DFT results

Within PBEsol, monoclinic InAlAg2O4 (C2/m, no. 12) (remark: doubtful: it relaxed to a cell whose proportions differ from the given one's by over 8%) is found to have a static dielectric constant of 10.0. tetragonal Zn2YGe (P4/mmm, no. 123) ((001)-plane biaxial strain: +2.4%) was studied in HSE06, where its lowest optical phonon at the zone centre (negative if imaginary) equals 49.29 cm⁻¹. Within r²SCAN, cubic PdScP (F-43m, no. 216) (in the ScPdAs lattice) is found to have a computed band gap of 0.64 eV. B5N4Sb (Imm2) was studied in r²SCAN (remark: doubtful: two programs disagree under PBEsol), where its lattice constant a equals 2.638 Å. orthorhombic CuNiPtZr (Pmmm, no. 47) was studied in HSE03, where its density of states within about 0.2 eV of the Fermi level equals 0.585 states/eV per atom and its mean Fermi velocity equals 3.851 10⁵ m/s. Within HSE06, beta-CuPd is found to have a density of states within about 0.2 eV of the Fermi level of 0.196 states/eV per atom and a mean Fermi velocity of 10.38 10⁵ m/s. tetragonal PdRuTi4 (P4/mmm, no. 123) ((001)-plane biaxial strain: -1%) was studied in LDA (remark: doubtful: the average over energy may be far from the value at the Fermi level itself, and can even change the other way), where its density of states within about 0.2 eV of the Fermi level equals 0.723 states/eV per atom. PbSi2 (P2/m) (on the lattice of SnSi2) was studied in MS2, where its computed band gap equals 0.00 eV. rhombohedral Al2In3P2As3 (R3m, no. 160) ((0001)-plane biaxial strain: +1%) was studied in HSE06, where its computed smallest direct gap equals 1.206 eV, its energy relative to the unstrained cell equals 2.269 meV/atom and its mean in-plane stress, positive in tension equals 1.429 GPa. Within r²SCAN, hexagonal InAg2Au3 (P-6m2, no. 187) (shear strain of +0.75% between the [11-20] and [0001] directions) (remark: without LO-TO splitting) is found to have a highest zone-center phonon frequency of 158 cm⁻¹. trigonal Rb2TeO3 (rubidium tellurite) (P321, no. 150) (in the Cs2TeO3 lattice) was studied in r²SCAN, where its computed band gap equals 3.92 eV. Within PBEsol+D3(BJ), orthorhombic BiMg4Sr2Sb3 (Amm2, no. 38) is found to have a volume of 27.3 Å³ per atom.